Crystal; Space group; Theory; Remark; Result
SnAg2Cu3; Amm2; DFT-r2SCAN; -; density of states within about 0.2 eV of the Fermi level 0.289 states/eV per atom
Ag2CuSbTe4; I-4; PET-MAD-S 1.6 (machine-learned potential); without LO-TO splitting; highest zone-center phonon 174 cm-1
KCsNH5; Cm; PET-MAD-S 1.6 (machine-learned potential); -; formation energy -0.24 eV/atom
CuIr3La4; Pmm2; DFT-r2SCAN; -; density of states within about 0.2 eV of the Fermi level 0.565 states/eV per atom
BaYCu2Ge2; P-3m1; DFT (LDA); -; density of states within about 0.2 eV of the Fermi level 0.411 states/eV per atom
Ni3CoFe4B4; Amm2; DFT-r2SCAN; -; magnetic moment 0.96 μB/atom
AuRb2Cs2Br2Cl; P2/m; vdW-DF3-opt2; -; volume 42.3 Å³/atom
NbTi2Se3Te3; P3m1; rev-vdW-DF2; -; density of states within about 0.2 eV of the Fermi level 0.609 states/eV per atom